Simulation summary

| formula | space group | functional | result |
|---|---|---|---|
| TlMnCl3 | Pnma | r2SCAN+U | electrons per atom (filled shells, Tl 6s) 2.0; band centre from the valence band top (filled shells, Tl 6s) -2.78 eV; electrons per atom (filled shells, Tl 6p) 0.7; electrons per atom (filled shells, Mn 3d) 5.2; band centre from the valence band top (filled shells, Mn 3d) -2.47 eV; electrons per atom (filled shells, Cl 3p) 5.6 |
| HfTiMn | Imma | r2SCAN | unscreened plasma energy of free electrons 2.42 eV; least unscreened plasma energy over polarisations 2.13 eV; lowest plasmon 8.10 eV; sunlight absorbed by an opaque piece 42 %; daylight through a 10 nm film 19 %; width of hyperbolic range 0.00 eV |
| BaMg2Al2N4 | Cm | r2SCAN | mean Bader basin volume (Ba) 21.5 Å³; mean Bader basin volume (Mg) 5.2 Å³; mean Bader basin volume (Al) 4.1 Å³; mean Bader basin volume (N) 18.8 Å³ |
| MgAu5Zn2 | Fmm2 | r2SCAN | absorption of a small sphere in water (400 to 700 nm) 22 μm²/μm³; absorption of a small sphere in water (700 to 1350 nm) 1.7 μm²/μm³ |
| CsNa2MnO4 | I-42m | r2SCAN+U | electrons per atom (filled shells, Cs 5p) 5.9; band centre from the valence band top (filled shells, Cs 5p) -7.66 eV; electrons per atom (filled shells, Mn 3d) 4.8; band centre from the valence band top (filled shells, Mn 3d) -4.34 eV; electrons per atom (filled shells, O 2p) 5.0; band centre from the valence band top (filled shells, O 2p) -2.86 eV |
| Ta2CuAu | P4mm | r2SCAN | plasma frequency 6.21 eV; rms Fermi velocity 6.08 ×10⁵ m/s; resistivity times mean free path 8.51 ×10⁻¹⁶ Ω m²; lowest plasma frequency 4.99 eV; highest plasma frequency 6.73 eV; resistivity times mean free path along best axis 6.93 ×10⁻¹⁶ Ω m² |
| C10H12N2O4S | P-1 | r2SCAN+rVV10 | distance to the next valence band 0.11 eV |
| Y2MgSn9 | P4/mmm | r2SCAN | volume 25.8 Å³ per atom |